Computed values

crystal & space group & method & result \\
\hline
orthorhombic PuI$_{3}$ & No. 63 & r²SCAN+rVV10 & magnitude of the spin contribution to the plutonium magnetic moment in the presence of SOC 4.76 Bohr magnetons; total m$_{s}$ (with SOC) 4.86 μB per formula unit \\
Y5Ni2Bi & I4/mcm & r2SCAN & small-sphere absorption in water over the 400–700 nm range 20 μm²/μm³; small-sphere absorption in water over the 700–1350 nm range 6.5 μm²/μm³ \\
TiCrMn & Imma & r2SCAN & worst-axis ρ$_{0λ}$ 16.3 ×10⁻¹⁶ Ω m²; transport spin polarization P$_{t}$ -3 % \\
orthorhombic Y$_{6}$Zn$_{5}$Si & No. 65 & r2SCAN & plasma frequency ω$_{p}$ 2.74 eV; root-mean-square Fermi velocity 2.76 ×10⁵ m/s; ρλ 20.3 ×10⁻¹⁶ Ω m²; smallest intraband plasma frequency 2.34 eV; largest principal value of ω$_{p}$ 2.93 eV; ρλ along the most favorable axis 17.5 ×10⁻¹⁶ Ω m² \\
monoclinic C$_{14}$H$_{21}$NO$_{3}$ & No. 4 & r²SCAN+rVV10 shifted to the HSE06 gap & n(589 nm) at 41° from the a axis 1.56; index of refraction for b-polarized light (589 nm) 1.78; refractive index at 589 nm at 27° to the c axis 1.83 \\
monoclinic Sc$_{8}$PtAg$_{2}$ & No. 12 & r2SCAN & magnetic moment 0.00 μB/atom \\
LaCo2B6 & Immm & r2SCAN & plasma frequency ω$_{p}$ 2.80 eV; root-mean-square Fermi velocity 3.08 ×10⁵ m/s; ρλ 20.9 ×10⁻¹⁶ Ω m²; smallest intraband plasma frequency 1.62 eV; largest principal value of ω$_{p}$ 3.72 eV; ρλ along the most favorable axis 13.0 ×10⁻¹⁶ Ω m² \\
monoclinic BaCa$_{2}$Ag$_{2}$ & No. 11 & r2SCAN & compression modulus 26 GPa \\
Y2Pt4Ga3 & Cmce & r2SCAN & Y 4d partial density of states at the Fermi level per eV per Y atom 0.65; Pt 5d partial density of states at the Fermi level per eV per Pt atom 0.22; Ga 4s partial density of states at the Fermi level per eV per Ga atom 0.054; Ga 4p partial density of states at the Fermi level per eV per Ga atom 0.36 \\
C12H8N2O4S & C2/c & r²SCAN+rVV10 & enthalpy of formation -0.04 eV atom⁻¹ \\
PbCo2(AsO4)2 & R-3 & r²SCAN+U & magnetic moment 0.00 μB/atom \\
tetragonal Ba$_{5}$Ge$_{2}$Si & No. 140 & r2SCAN & plasma frequency ω$_{p}$ 1.33 eV; root-mean-square Fermi velocity 2.74 ×10⁵ m/s; ρλ 89.0 ×10⁻¹⁶ Ω m²; smallest intraband plasma frequency 0.84 eV; largest principal value of ω$_{p}$ 1.52 eV; ρλ along the most favorable axis 71.2 ×10⁻¹⁶ Ω m² \\
orthorhombic Ni$_{2}$IrPd & No. 47 & r²SCAN with spin–orbit coupling & MAE density 4.58 MJ/m³; magnetocrystalline anisotropy energy 0.72 meV per magnetic atom \\
TlBr4 & C2/m & r²SCAN+rVV10 & distance to the convex hull 53 meV atom⁻¹; cohesive energy (E$_{coh}$) 2.06 eV atom⁻¹; ρ 4.61 g/cm³; ΔH$_{f}$ (incl. SOC) -0.394 eV atom⁻¹ \\
rhombohedral LaB$_{2}$C & No. 166 & r2SCAN & average Bader volume of La 19.8 Å3; average Bader volume of B 8.6 Å3; average Bader volume of C 14.8 Å3 \\
F7 Fr2 Th1 & C2/c & r2SCAN & average Bader volume of Fr 38.6 Å3; average Bader volume of Th 16.2 Å3; average Bader volume of F 15.4 Å3 \\
monoclinic C$_{6}$H$_{14}$Cl$_{2}$CuN$_{6}$O$_{4}$ & No. 14 & r²SCAN+rVV10 & effective DOS N$_{v}$ (T = 300 K) 4.4e+20 cm⁻³; ΔE to next VB (same spin) 0.00 eV; energy spacing ΔE between the α- and β-spin valence-band tops 0.73 eV \\
ZnGaAl5 & P4/mmm & r2SCAN & Zn 3d partial density of states at the Fermi level per eV per Zn atom 0.015; Ga 4s partial density of states at the Fermi level per eV per Ga atom 0.11; Ga 4p partial density of states at the Fermi level per eV per Ga atom 0.27; Al 3p partial density of states at the Fermi level per eV per Al atom 0.28 \\
Y2AgZn5 & Cmcm & r2SCAN & bare Drude plasma energy 3.80 eV; smallest principal value of unscreened ħω_p 2.58 eV; lowest plasmon energy 12.42 eV; plasmonic quality factor −ε$_{1}$/ε$_{2}$ at 633 nm 0.93; solar absorptance α$_{s}$ (opaque) 32 %; daylight transmittance of a 10 nm film 36 % \\
Sc5Sn & Cmmm & r2SCAN & worst-axis ρ$_{0λ}$ 35.1 ×10⁻¹⁶ Ω m²; transport spin polarization P$_{t}$ -1 % \\
triclinic Pr$_{8}$B$_{7}$Cl$_{7}$ & No. 2 & r2SCAN & Im ε$_{inter}$ at ħω = 0.5 eV 16; Im ε$_{inter}$ at ħω = 0.75 eV 13; Im ε$_{inter}$ at ħω = 1 eV 11; Im ε$_{inter}$ at ħω = 1.25 eV 11; Im ε$_{inter}$ at ħω = 1.5 eV 10; Im ε$_{inter}$ at ħω = 2 eV 8.1 \\
triclinic V$_{6}$Ga$_{2}$Al & No. 2 & r2SCAN & Al quadrupolar coupling constant C$_{Q}$ (absolute value) 6.07 MHz; highest pure quadrupole resonance frequency of aluminum 1.63 MHz \\
Cs2BeSe2 & Cmmm & r²SCAN+rVV10 & distance to the convex hull 84 meV atom⁻¹; cohesive energy (E$_{coh}$) 3.35 eV atom⁻¹; ρ 4.06 g/cm³ \\
hexagonal Hf$_{3}$Ti$_{3}$NiSb$_{2}$ & No. 189 & r2SCAN & Ti quadrupolar coupling constant C$_{Q}$ (absolute value) 20.9 MHz; highest pure quadrupole resonance frequency of titanium 4.15 MHz; electric field gradient (EFG) V$_{zz}$ at nickel nuclei 6.01 ×10²¹ V/m²; Ni-site field-gradient asymmetry parameter 0.03; Ni quadrupolar coupling constant C$_{Q}$ (absolute value) 23.5 MHz; highest pure quadrupole resonance frequency of nickel 11.8 MHz \\